DFT results

CsKAu2Cl8 (C2), +4.5% [010]/[001] shear strain / PET-MAD-S 1.6+D3(BJ) (machine-learned potential) / strain-induced change in total energy: 2.060 meV atom⁻¹ / shear stress: 0.496 GPa
fct CoPt, -0.5% strain applied along the [001] axis / EAM (force field) / strain-induced change in total energy: 0.085 meV atom⁻¹ / uniaxial tensile stress (negative in compression): -0.417 GPa
UBi2O6 (P-3m1), +1.5% (0001) biaxial strain / PET-MAD-S 1.6+D3(BJ) (machine-learned potential) / strain-induced change in total energy: 5.131 meV atom⁻¹ / avg. in-plane stress (+ = tension): 3.873 GPa
VRhCoIr (Pmmm), +0.8% biaxial strain in the (001) plane / PET-OMat-S (machine-learned potential) / strain-induced change in total energy: 2.215 meV atom⁻¹ / avg. in-plane stress (+ = tension): 3.345 GPa
Pd5Ag2Cu2Sn3 (Imm2), +2.4% strain applied along the [001] axis / PET-OMat-S (machine-learned potential) / strain-induced change in total energy: 1.785 meV atom⁻¹ / uniaxial tensile stress (negative in compression): 1.449 GPa
PbSnS2 (Amm2), +0.5% (001) biaxial strain / DFT-LDA / strain-induced change in total energy: 0.490 meV atom⁻¹ / avg. in-plane stress (+ = tension): 0.716 GPa
Ti3AlN (Pm-3m), +1.2% strain applied along the [001] axis / r²SCAN-L (remark: doubtful) / strain-induced change in total energy: -0.562 meV atom⁻¹
Cd5Hg3S8 (P3m1), -0.8% (11-20) biaxial strain / DFT (PBEsol) / strain-induced change in total energy: 0.897 meV atom⁻¹ / avg. in-plane stress (+ = tension): -0.613 GPa
TiS3 (P21/m), +1.5% [010]/[001] shear strain / rev-vdW-DF2 / strain-induced change in total energy: 0.273 meV atom⁻¹ / shear stress: 0.330 GPa
zinc-blende HgSe (F-43m), +3% [001]/[110] shear strain / mBEEF / strain-induced change in total energy: 1.988 meV atom⁻¹ / shear stress: 0.720 GPa
Hg4SSe2Te (R3m), ε_biax = +1.5% in the (10-10) plane, all other strains zero / SevenNet-0 (machine-learned potential) / strain-induced change in total energy: 3.745 meV atom⁻¹ / avg. in-plane stress (+ = tension): 1.237 GPa
Fe2Pd3Ni3 (Pmmm), -3% biaxial strain in the (001) plane, other dimensions held / DFT-LDA / strain-induced change in total energy: 37.19 meV atom⁻¹ / avg. in-plane stress (+ = tension): -17.89 GPa
MnB (Cmcm), +1% biaxial strain in the (001) plane / r2SCAN meta-GGA (remark: doubtful) / strain-induced change in total energy: 2.509 meV atom⁻¹ / avg. in-plane stress (+ = tension): 4.687 GPa
Li3PSe4 (Pmn21), -0.8% (010) biaxial strain / PET-MAD-S 1.6+D3(BJ) (machine-learned potential) / strain-induced change in total energy: 0.383 meV atom⁻¹ / avg. in-plane stress (+ = tension): -0.342 GPa
ScGaAl2O6 (P-3m1), -3% uniaxial strain along [0001] / r2SCAN meta-GGA / strain-induced change in total energy: 8.423 meV atom⁻¹ / uniaxial tensile stress (negative in compression): -8.698 GPa
Si5CSn4 (R3m), +1% (11-20) biaxial strain / GFN1-xTB (tight binding) / strain-induced change in total energy: 0.825 meV atom⁻¹ / avg. in-plane stress (+ = tension): 0.809 GPa